DFT results

| Formula | Space group | Case | Functional | Remark | Result |
|---|---|---|---|---|---|
| Ca6As3Br2Cl | P31m | - | DFT (PBEsol) | doubtful | hole mass (harmonic mean over directions) 1.004 m_e |
| HfWC(11-20) surface | P3m1 | 4.6 Å film | DFT (PBEsol) | - | density of states within about 0.2 eV of the Fermi level 0.585 states/eV per atom |
| W2Se3Te | P-3m1 | - | rev-vdW-DF2 | - | lattice constant a 3.359 Å; lattice constant c 26.72 Å |
| In3Sb3SeTe4S4 | Cm | - | DFT (PBE) | doubtful: it includes the strain energy of another functional's geometry | formation energy -0.27 eV per atom |